TaMoTe₄, substitutional I on the Te site (site 2 of 4) in a sheet, 1 in 24 by HSE06 -> electronic density of states near the Fermi level (within about 0.4 eV) 0.288 states/eV per atom
TiHf5C5N in P2/m by HSE06 -> electronic density of states near the Fermi level (within about 0.4 eV) 0.125 states/eV per atom
AuAgIn in #156 by LDA (remark: doubtful) -> electronic density of states near the Fermi level (within about 0.4 eV) 0.289 states/eV per atom
Ca5Ir3O12 in P-62m, Ga substituting for Ca (6-fold site), 1 in 10 by TM -> electronic density of states near the Fermi level (within about 0.4 eV) 0.535 states/eV per atom